Within r2SCAN+rVV10, VTe₂ (space group Pa-3, no. 205) is found to have a max. atomic moment of 2.55 μB, a magnetic polarization J of 0.45 T and an E(lowest non-FM order) − E(FM) of 22 meV per magnetic atom. Within r²SCAN, Ni₂FeGe (space group Fm-3m, no. 225) is found to have a max. atomic moment of 3.04 μB, a magnetic polarization J of 0.00 T, a modulus of the electron spin polarization P(EF) of 0.00 % and an E(lowest non-FM order) − E(FM) of -5 meV per magnetic atom.